Simulation summary

[r2SCAN+rVV10] zinc- and silicon-codoped wurtzite Al0.67Sc0.33N, with 2.08% and 2.08% of cation sites occupied, respectively, stress-free, Al30Sc16SiZnN48 SQS supercell, one configuration, monodomain (remark: not checked against measurements): elastic constant C11 = 310 GPa, elastic constant C12 = 150 GPa, elastic constant C13 = 133 GPa, elastic constant C33 = 210 GPa, elastic constant C44 = 100 GPa
[PBEsol] polar orthorhombic Hf0.5Zr0.5O2 whose cation sites are 3.12% Y and 3.12% Ga, with 1.56% of the O sites vacant to compensate, σ = 0, Hf15Zr15YGaO63 SQS (one configuration), monodomain, direction 1 = longest axis, direction 3 = +P defined from the fluorite structure (remark: not checked against measurements): elastic constant C11 = 348 GPa, elastic constant C22 = 380 GPa, elastic constant C33 = 376 GPa, elastic constant C23 = 130 GPa, elastic constant C13 = 112 GPa, elastic constant C12 = 145 GPa